Calculated properties

The reaction Al(acac)* + F* + Sn(acac)2(g) → Al(acac)2* + SnF(acac)(g) at a top Al atom (originally bonded to 2 O and 2 F) on amorphous Al₂O₃ with 7.2×10¹⁴ F atoms/cm² (1.11 nm² cell) was studied in rev-vdW-DF2//r2SCAN+rVV10 (remark: not checked against measurements; crowded by its periodic images; one patch of a glass that a learned potential made; the surface is metastable, as it has a lower form), where its ligand uptake energy (negative = exothermic) equals -0.09 eV. Within HSE06-D3(BJ)//r2SCAN+rVV10, the reaction HfH* + F* + H2(g) → HfH2* + HF(g) at a top Hf atom (originally bonded to 5 F and 1 O) on amorphous HfO₂ with 6.7×10¹⁴ F atoms/cm² (1.19 nm² cell) (remark: not checked against measurements; one patch of a glass that a learned potential made; the surface is metastable, as it has a lower form) is found to have a ligand uptake energy (negative = exothermic) of 1.84 eV. Within r2SCAN+rVV10, the reaction Ga* + TMEDA(g) → Ga(TMEDA)* (TMEDA = tetramethylethylenediamine) at a top Ga atom (originally bonded to 3 F and 2 O) on fluorinated β-phase Ga₂O₃(010) with 11.6 F per square nanometre (1.37 nm² cell) (remark: not checked against measurements; the surface is metastable, as it has a lower form) is found to have a ligand uptake energy (negative = exothermic) of -2.86 eV. The reaction Zr(CH3COO)* + CH3COOH(g) → Zr(CH3COO)2* + H* (on O) at a top Zr atom (originally bonded to 6 O) on bare monoclinic ZrO2(-111) (1.33 nm² cell) was studied in rev-vdW-DF2//r2SCAN+rVV10 (remark: not checked against measurements; a state may be metastable), where its ligand uptake energy (negative = exothermic) equals -1.74 eV. Within rev-vdW-DF2//r2SCAN+rVV10, the reaction AlI* + F* + HI(g) → AlI2* + HF(g) at a top Al atom (originally bonded to 5 F) on five-coordinate site of α-AlF₃(011̄2) (1.92 nm² cell) (remark: not checked against measurements; a state may be metastable) is found to have a ligand uptake energy (negative = exothermic) of 1.24 eV. Within HSE06-D3(BJ)//r2SCAN+rVV10, the reaction Hf(CH3COO)2* + F* + CH3COOH(g) → Hf(CH3COO)3* + HF(g) at a top Hf atom (originally bonded to 6 F) on HfF₄ surface with (100) orientation (1.52 nm² cell) (remark: not checked against measurements) is found to have a ligand uptake energy (negative = exothermic) of -0.36 eV. Within r2SCAN+rVV10, the reaction Zn(dmae)* + F* + Hdmae(g) → Zn(dmae)2* + HF(g) (dmae = 2-dimethylaminoethoxide) at a top Zn atom (originally bonded to 4 F and 1 O) on fluorinated wurtzite ZnO(10-10), with 11.9 F per nm² (1.34 nm² cell) (remark: not checked against measurements; the surface is metastable, as it has a lower form) is found to have a ligand uptake energy (negative = exothermic) of -0.36 eV. Within RPBE//r2SCAN+rVV10, the reaction Zr(C2H5)3* + F* + Zn(C2H5)2(g) → Zr(C2H5)4* + ZnF(C2H5)(g) at a top Zr atom (originally bonded to 6 F) on β-ZrF₄ (100) surface (1.54 nm² cell) (remark: not checked against measurements) is found to have a ligand uptake energy (negative = exothermic) of 2.41 eV. The reaction Zr* + F* + C2H6(g) → Zr(C2H5)* + HF(g) at a top Zr atom (originally bonded to 6 F) on β-ZrF4(100) (1.54 nm² cell) was studied in RPBE//r2SCAN+rVV10 (remark: not checked against measurements), where its ligand uptake energy (negative = exothermic) equals 2.57 eV. Within rev-vdW-DF2//r2SCAN+rVV10, the reaction Al(CH3)2* + F* + CH4(g) → Al(CH3)3* + HF(g) at a top Al atom (originally bonded to 4 F and 2 O) on amorphous AlOF model (in a rebuilt form of the surface, 1.39 nm² cell) (remark: not checked against measurements; a state may be metastable; one site of one small amorphous model) is found to have a ligand uptake energy (negative = exothermic) of 3.39 eV. Within r2SCAN+rVV10, the reaction InCl2* + F* + SiCl4(g) → InCl3* + SiFCl3(g) at a top In atom (originally bonded to 6 F) on InF₃ surface with (011̄2) orientation (1.17 nm² cell) (remark: not checked against measurements; a state may be metastable) is found to have a ligand uptake energy (negative = exothermic) of -0.44 eV. Within HSE06-D3(BJ)//r2SCAN+rVV10, the reaction Sc* + F* + HNMe2(g) → Sc(NMe2)* + HF(g) at a top Sc atom (originally bonded to 5 F) on ScF₃(100) at its fivefold site (1.62 nm² cell) (remark: not checked against measurements; a state may be metastable) is found to have a ligand uptake energy (negative = exothermic) of 1.15 eV.